crystal & symmetry & system & theory & remark & result \\
\hline
ordered Ba0.875Sr0.125O & P-6m2 & - & PBEsol & - & K0 78 GPa \\
CsF3Ge & R3c & - & r²SCAN+SOC & - & directional harmonic mean hole mass ⟨1/mh*⟩⁻¹ 1.412 m_e \\
Br3FHRb5 & Cm & - & PBEsol+D3(BJ) & - & calculated Eg 3.47 eV \\
Nb2WC2 & R3m & - & PBEsol & - & volume per atom 12.2 A^3/atom \\
Pt4AgTiCu4 & Pmmm & at 10 GPa & r²SCAN+rVV10 & - & calculated Eg 0.00 eV \\
MoSSe3Ti & P3m1 & biaxially strained by +0.8% in the (0001) plane & r²SCAN+D3(BJ) & - & lowest optical phonon frequency at Γ (imaginary shown as negative) 25.54 cm-1 \\
At2Ca3I4 & P-1 & - & r²SCAN-L & doubtful: it includes the strain energy of another functional's geometry & ΔH_mix relative to CaAt2 (P-3m1) and CaI2 (P-3m1) 0.683 meV per atom \\
AlHO3Sr2 & I4mm & - & r²SCAN+rVV10 & - & average electron effective mass 1.49 m_e \\
ordered Mo0.25W0.75 & Immm & using the TaW3 cell parameters & PBEsol & - & N(E) within ~0.2 eV of EF 0.498 states/eV per atom; mean Fermi velocity ⟨vF⟩ 7.095 10⁵ m/s \\
C2Ge3La2SiW4 & I4mm & uniaxial strain ∥ [110]: +1.6% & r2SCAN & - & lowest optical phonon frequency at Γ (imaginary shown as negative) 40.48 cm-1 \\
Ge2MoNb & Imm2 & - & r²SCAN+SOC & - & volume per atom 17.0 A^3/atom \\
Cu3Pt2 & C2/m & - & AM05 & - & heat of formation -0.09 eV per atom \\
Cu2MgS2SiTe2 & C2 & - & PET-OMAD-S (machine-learned potential) & - & heat of formation -0.46 eV per atom \\
Bi2CaO6Sn & R3 & uniaxial strain ∥ [11-20]: +0.5% & PBEsol & - & energy relative to the unstrained structure 0.090 meV per atom; longitudinal stress in uniaxial tension (+) or compression (−) 0.394 GPa \\
ordered NiAl1.5In0.5 & Pn-3m & - & HISS & doubtful & N(E) within ~0.4 eV of EF 0.294 states/eV per atom \\
AlAs2In5Sb4 & P3m1 & biaxially strained by +1% in the (0001) plane & r²SCAN+SOC & - & volume per atom 32.4 A^3/atom \\
In2Al4P5Sb & P3m1 & - & PBEsol+D3(BJ) & - & average electron effective mass 0.36 m_e \\
AsMg2P2SbSi2 & P1 & - & r²SCAN+D4 & - & average electron effective mass 0.31 m_e \\
Al3AuZr2 & R-3m & - & PET-OMat-S (machine-learned potential) & - & heat of formation -0.63 eV per atom \\
Ag5CuHf6 & Cmm2 & - & PBEsol & - & longitudinal wave speed cL in a polycrystal 4.099 km/s; polycrystalline transverse sound velocity 2.158 km/s; Debye temperature from elastic constants 271.9 K \\
Zr4Al & I4/m & - & r2SCAN & - & heat of formation -0.19 eV per atom \\
vanadium(III) sulfide (V2S3) & R-3c & at p = 4 GPa & r²SCAN+rVV10 & - & N(E) within ~0.2 eV of EF 0.505 states/eV per atom \\
GeSi5 & C2/m & - & LDA & doubtful: it includes the strain energy of another functional's geometry & heat of formation 0.01 eV per atom \\
LaPdSb & F-43m & - & PET-OMat-S (machine-learned potential) & without LO-TO splitting & top zone-centre optical mode 139 cm-1 \\